First-principles data

formula, space group, case, method, result
ScAl, Pm-3m, "randomly distributed Sc_Al substitutional defects, c = 6.1/100 per lattice site, or 12% relative to Al sites only", GGA-PBEsol, shortest distance from Al to the nearest Al 3.06 Å; shortest distance from Al to the nearest Sc 2.79 Å; shortest distance from Sc to the nearest Sc 2.88 Å
Mo₃Al, Pm-3n, "site-exchange disorder, long-range order parameter S = 0.75, with 1 fully ordered and 0 fully disordered", GGA-PBEsol, shortest distance from Al to the nearest Al 2.51 Å; shortest distance from Al to the nearest Mo 2.48 Å; shortest distance from Mo to the nearest Mo 2.35 Å
LiAl, Fd-3m, "randomly distributed Li_Al substitutional defects, c = 6.2/100 per lattice site, or 12% relative to Al sites only", GGA-PBEsol, shortest distance from Al to the nearest Al 2.67 Å; shortest distance from Al to the nearest Li 2.69 Å; shortest distance from Li to the nearest Li 2.64 Å
RhAl, Pm-3m, "randomly distributed Rh_Al substitutional defects, c = 6.1/100 per lattice site, or 12% relative to Al sites only", GGA-PBEsol, shortest distance from Al to the nearest Al 2.84 Å; shortest distance from Al to the nearest Rh 2.44 Å; shortest distance from Rh to the nearest Rh 2.56 Å